oxygen vacancy in amorphous In–Ga–Zn–O (In:Ga:Zn = 4:2:3)
functional: HISS + transition-state theory with r2SCAN prefactors
remark: a learned potential made the glass; not checked against measurements
σEa of the defect diffusion coefficient over samples, charge +2, 100 to 400 °C: 0.25 eV